DFT results

| Formula | Space group | Theory | Mixing energy relative to WTe$_3$ and WSe$_3$ in the Cmcm structure [meV/atom] |
|---|---|---|---|
| W$_2$Te$_3$Se$_3$ | P$\bar{1}$, no. 2 | rVV10 | 17.82 |